DFT results

## clean (110) surface of tungsten, O atom (in C5MoO5; bonded to C, and to W of the surface) of the adsorbed product of the step Mo(CO)6 → Mo(CO)5* + CO*, adsorbate coverage of 0.88 per nm²
PBEsol ΔSCF on r²SCAN+rVV10 geometries results
remark: its lab check passed, but had no case like this; the product may have lower forms
binding energy of the O 1s photoemission line (zero at the Fermi level, calibrated using one measured line): 530.90 eV

## HfZrO4 [Pc], C on O's site next to a vacancy of O, polar orthorhombic phase, Hf and Zr in alternate (001) planes, charge +3, spin 1/2, on the O site with 1 Hf and 2 Zr at a mean 2.11 Å and the O site with 2 Hf and 1 Zr at a mean 2.11 Å, about C1 symmetry, nucleus: O with 2 Hf at 2.08 to 2.22 Å and 2 Zr at 2.14 to 2.25 Å, 4.23 Å from the atom with the most spin
r²SCAN on HSE06 geometries results
remark: in a test radical the isotropic part was over 25% off the all-electron value
isotropic hyperfine interaction with the oxygen-17 nucleus: -9.14 MHz
¹⁷O axial hyperfine parameter b with A∥ = a + 2b: -3.61 MHz

## bare TiSi₂ (001) substrate (C54 phase), Cl atom (in Cl3Si; bonded to Si) of reacted SiCl4 (split into Cl3Si (on Si and Ti) and Cl (on Ti)), adsorbate coverage of 0.64 per nm²
r²SCAN ΔSCF on r²SCAN+rVV10 geometries results
remark: not checked against measurements; the thin slab distorts; the surface is metastable, as it has a lower form; other products may be lower
Cl 2p3/2 core-level shift (CLS) from Cl bound to Si in gas-phase SiCl₄ after conversion to the vacuum scale by adding the adsorbate-free surface's work function: -2.89 eV
initial-state contribution to the chlorine 2p3/2 chemical shift from chlorine bonded to silicon in SiCl₄ vapour, corrected by adding the adsorbate-free substrate's work function: -0.48 eV
core-hole screening part of the Cl 2p3/2 CLS relative to Cl bonded to Si in an isolated SiCl₄ molecule, with the pre-adsorption surface work function added to the binding energy: -2.41 eV

## gas-phase reaction SnF4(OMe2) → SnF4 + Me2O
a collision-limit estimate on PBE0-D3(BJ) results
remark: not checked against measurements
log10 of the upper limit to the high-pressure-limit rate constant (s⁻¹) at 200 °C: 8.9
log10 of the upper limit to the high-pressure-limit rate constant (s⁻¹) at 300 °C: 10.4
log10 of the upper limit to the high-pressure-limit rate constant (s⁻¹) at 400 °C: 11.5

## RhSi [Pnma], Rh on Si's site paired with one Si vacancy
PBEsol + transition-state theory with r²SCAN vibrations results
remark: the same calculation in r2SCAN missed its lab check on diffusion in compounds; a lower path may exist
log10 Dd ∥ a (defect diffusivity in cm²/s, T = 300 °C): -16.1

## bare GaAs(110) surface, surface As atom (bonded to 3 Ga, and to Si of the adsorbate; 0.2 Å below the adsorbate-free surface's top heavy atom) beside the adsorbed product of the step SiMe3(NMe2) → SiMe3* + NMe2*, adsorbate coverage of 0.74 per nm²
PBEsol ΔSCF on r²SCAN+rVV10 geometries results
remark: its lab check passed, but had no case like this; its calibration, in a metal, may not carry over; the product may have lower forms
As 3d5/2 binding energy (referenced to the vacuum level of the adsorbate-free surface, calibrated to one measured line): 45.94 eV

## the gas-phase dissociative electron attachment e⁻ + AlMe3(PH3) → AlMe2(PH3)⁻ + CH3
ωB97M-V//ωB97X-D3(BJ) results
remark: not checked against measurements
reaction threshold energy from thermochemistry at 0 K: 3.01 eV

## the reaction cyclo[CCHCHCHCH]* → CHCHCHCHC* on Ru/Si-terminated CsCl-type RuSi(110)
RPBE//rev-vdW-DF2 results
activation energy from the adsorbed reactant: 1.38 eV

## the reaction MoO2Br2(g) + 5 SiH4(g) → MoSi2(s) + SiBr2(g) + 2 SiO(g) + 10 H2(g)
optB88-vdW//rev-vdW-DF2 results
remark: this method missed its lab check, putting depositions too far uphill
reaction energy without zero-point or thermal corrections: 1.78 eV
ΔG at 200 °C with each gas at 1 bar: -2.47 eV
ΔG at 300 °C with each gas at 1 bar: -3.28 eV
ΔG at 400 °C with each gas at 1 bar: -4.10 eV

## bare amorphous InGaZnO4, surface Ga atom (bonded to 3 O, and to N of the adsorbate; 1.1 Å below the adsorbate-free surface's top heavy atom) beside reacted SiH3(NiPr2) (split into C6H16NSi (on Ga and O) and H (on Zn)), coverage 0.86 per nm²
r²SCAN on r²SCAN+rVV10 geometries results
remark: one small patch, and a learned potential made the glass; other products may be lower
Ga Bader charge (ground state): 1.84 e
Bader charge on Ga in the core-hole state, including the charge of the hole: 2.18 e

## bcc Mo(110) / 4 atomic planes of fcc Rh(111) / bcc Mo(110) junction, layers given from bottom to top, coincidence supercell of 5:6:5 surface cells, strain ≤ 2.8%, close-packed directions rotated by 19° then 19° from one crystal to the next
LAK + Landauer transport results
remark: the same calculation in r2SCAN missed its lab check on sharp joins of pure metals; an idealized interface
specific resistance (resistance × area): 1.85 fΩ m²
mean electron reflection probability: 66.9 %
area-normalised Landauer conductance, G/A: 0.3605 ×10¹⁵ S/m²

## titanium–arsenic neutral-atom pair in isolation, classical trajectories on the repulsive branch of the lowest potential curve found, at the stated c.m. energy
scalar-relativistic LDA results
remark: not checked against measurements
MTCS at 100 eV: 3.73 Å²
MTCS at 300 eV: 2.28 Å²
MTCS at 1000 eV: 1.14 Å²
MTCS at 3000 eV: 0.574 Å²

## bilayer of WSSe (Se-W-S from the bottom) on MoSSe (S-Mo-Se from the bottom) in AbA CbC stacking, stacking sequence read from the bottom up, capital letters denote anions, lattice-matched by strain
r²SCAN+rVV10 results
remark: not checked against measurements
total energy minus that of the AbA BaB stacking sequence: 24.71 meV per unit cell
vdW gap d_vdW (atomic plane to atomic plane): 3.426 angstrom
potential step (top vacuum minus bottom vacuum): 53.1 mV
interlayer shear mode (SM) frequency for rigid layers: 10.4 cm⁻¹
ω_LBM (rigid layers): 26.9 cm⁻¹
transferred electron density Δn (bottom layer → top layer): -0.80 ×10¹² cm⁻²

## gaseous MoH2⁻, sextet, anion of: molybdenum dihydride
ωB97X-D3(BJ) results
zero-point energy EZP: 0.193 eV

## amorphous MoO₃ with 4.1 OH/nm² (model of the native oxide on Mo), reaction O-[C6H11]* + MoCl5 → O-MoCl4* + [C6H11]Cl at a full inhibitor layer of 3-hexyne (bound by hexyne + H* → C6H11*; 2.7 per nm²), lateral cell area: 1.46 nm²
rev-vdW-DF2//r²SCAN+rVV10 results
remark: not checked against measurements; one patch of a glass that a learned potential made
E(adsorbed products) − E(separated reactants): -0.27 eV
overall reaction energy, separated reactants to separated products: 0.15 eV

## dissociation of adsorbed CH₃CHCH₂N(CH₃)CH₃ into adsorbed CH₃CCH₂N(CH₃)CH₃ and H on the Ni/Si-terminated NiSi(111) surface
RPBE//rev-vdW-DF2 results
remark: not checked against measurements
ΔrE for separately adsorbed species: 0.06 eV

## Cu [Fm3̄m, #225], Bᵢ, lowest-energy site, B coordinated by 6 Cu, relative to α-rhombohedral B
RPBE on rescaled r²SCAN geometries results
remark: the same calculation in r2SCAN missed its lab check on heats of solution
energy of solution ΔE_sol (ZPE not included): 1.62 eV

## Si(100)-(2×1), with one Br on each dimer atom, one impact of a neutral 50 eV Ar atom, incident at 75° from the normal, on a line that passes 1.68 Å from Br 2.1 Å above the top and 0.29 Å from Br 2.1 Å above the top, slab at 0 K
r²SCAN molecular dynamics results
remark: not checked against measurements; one trajectory, not a mean
final kinetic energy of the scattered Ar atom: 47.32 eV
scattered Ar energy normalized to its incident energy: 94.6 %
final polar angle of the scattered Ar atom relative to the surface normal: 72 °
lab-frame scattering angle of reflected Ar w.r.t. its incident direction: 33 °

## HfO2 [Pca21], Ta on Hf's site, in its lowest form at each charge
HSE06 results
remark: not checked against measurements
V_rel (q = +1, EF = VBM): -3.4 Å³
trace of the relaxation volume tensor for q = +1, EF at the CBM: -2.0 Å³
gradient of formation energy against tensile biaxial strain, (001) plane, charge +1, p-type limit (EF at VBM): 57 meV/%
linear coefficient of E_f(ε) for uniaxial stress in the [100] direction, ε > 0 in tension, charge state +1, εF at the VBM: -11 meV/%

## NiAl (110) surface, bare before adsorption, with 13.0 × 10¹⁴ S atoms/cm² adsorbed, removal of one surface atom as Ni(g), lateral cell area of 0.92 nm²
rev-vdW-DF2//r²SCAN+rVV10 results
remark: not checked against measurements; a rebuilt layer, which a real surface needn't reach; an upper bound; r2SCAN+rVV10's magnetism here may be an artefact
ΔE_rem (minimum over sites found, any ligands supplied by the surface): 5.09 eV

## reaction CH3OH* → CH3* + OH* on Ru(0001) precovered with 1.9 (EtCp) per nm², simulation cell of 1.59 nm² in the surface plane
optB88-vdW//rev-vdW-DF2 results
remark: not checked against measurements
ΔrE for separately adsorbed species: -0.71 eV

## the gas-phase reaction Rh(acac)(cod) → Rh(cod) + acac, acac: acetylacetonate, cod: 1,5-cyclooctadiene
ωB97M(2)//PBE0-D3(BJ) results
remark: not checked against measurements
ΔrH(298 K): 446.4 kJ/mol

## amorphous Ga₂O₃, Ga atom (bonded to 4 O; 3.77 Å from the defect) at interstitial H (charge -1; as H on metal; nearest metals Ga at 1.6 Å, Ga at 2.5 Å, Ga at 2.6 Å, Ga at 2.8 Å and Ga at 3.7 Å)
r²SCAN results
remark: such values missed their lab check; a learned potential made the glass; usually not the lowest form at this charge; includes a lasting rearrangement of the glass
gallium-71 quadrupolar coupling C_Q: -12.8 MHz
quadrupole asymmetry parameter η: 0.54

## WSe₂ bilayer in the fully eclipsed AA configuration (AbA AbA), -2% equibiaxial strain, bottom-up stacking notation, uppercase anions
rev-vdW-DF2 results
remark: not checked against measurements; sensitive to the choice of valence shells
total energy referenced to the AbA BcB-stacked structure: 67.57 meV per unit cell
vdW gap d_vdW (atomic plane to atomic plane): 3.788 angstrom

## YCu₂Ge₂ [I4/mmm, #139], r2SCAN-relaxed structure
LAK + Boltzmann transport with a constant mean free path results
remark: the same calculation in r2SCAN missed its lab check
apparent carrier concentration from the magnitude of the mean Hall coefficient at 295 K: 1.91 ×10²² cm⁻³
μ_Hall/ℓ (T = 295 K, MFP ℓ in nm): 1.78 cm²/Vs

## C on In's site in free-standing monolayer InSe
HSE06 results
remark: not checked against measurements
formation energy when neutral (from graphite and solid In): 5.27 eV

## the gas-phase reaction Nb(N(CH3)2)5 → Nb(CH3NCH2)(N(CH3)2)3 + HN(CH3)2
ωB97M(2)//PBE0-D3(BJ) results
remark: not checked against measurements
ΔrH(298 K): 81.4 kJ/mol

## α-Al2O3 [R-3c], vacancy of O, charge -1, spin 1/2, about C1 symmetry, nucleus: Al with 3 O at 1.92 to 2.03 Å, 2.68 Å from the atom with the most spin
PBEsol on HSE06 geometries results
remark: this charge is never the stable one; the isotropic part lacks core polarization
a_iso(²⁷Al): 5.16 MHz
b(²⁷Al) = (A∥ − A_iso)/2: 25.2 MHz

## Si-Si scission by HF(aq) (Si model cluster: Si(OH)₃-SiH₃), no further explicit waters, etchant at 1 mol/L, direct path with no adduct
PBE0-D3(BJ)/SMD//B3LYP-D4 results
remark: this method missed its lab check
Gibbs free energy of the reactant complex relative to the separated reactants at 25 °C: 3.4 kJ/mol
Gibbs energy of the transition state relative to the separated reactants (Si-F forms, Si-Si breaks and H transfer, 25 °C): 159.6 kJ/mol
relative free energy of the product complex (PC) at 25 °C, with the sum of the isolated reactants set to zero: -118.4 kJ/mol

## dissociation of adsorbed TiI₂ into adsorbed TiI and an adsorbed I atom on Al-terminated γ-TiAl(110)
optB88-vdW//rev-vdW-DF2 results
remark: the same calculation in rev-vdW-DF2 missed its lab check
activation energy from the adsorbed reactant: 0.74 eV

## an isolated pair of neutral V and Co atoms, lowest electronic state found, head-on collision, by centre-of-mass energy
scalar-relativistic PBE0 results
remark: not checked against measurements
closest-approach distance at 1000 eV: 0.510 angstrom
closest-approach distance at 3000 eV: 0.3495 angstrom

## copper–niobium neutral-atom pair in isolation, state: lowest found, energy reference: free atoms
scalar-relativistic r²SCAN results
remark: not checked against measurements
interaction energy at a separation of 1.3 Å: 27.33 eV
interaction energy at a separation of 1.4 Å: 16.69 eV
interaction energy at a separation of 1.5 Å: 10.00 eV
interaction energy at a separation of 1.6 Å: 5.759 eV
interaction energy at a separation of 1.8 Å: 1.240 eV
interaction energy at a separation of 2 Å: -0.873 eV